formula, symmetry, system, functional, remark, A_iso(¹⁷⁷Hf) [MHz], b(¹⁷⁷Hf) in A∥ = a + 2b [MHz]
monoclinic hafnium oxide, P2₁/c, "C in an interstitial position, charge -1, spin 1/2, about C1 symmetry, nucleus: Hf with 7 O at 2.11 to 2.31 Å and 1 C at 2.17 Å, 2.17 Å from the atom with the most spin", hybrid DFT (HSE06), this charge is never the stable one; the isotropic part lacks core polarization, 6.16, 2.47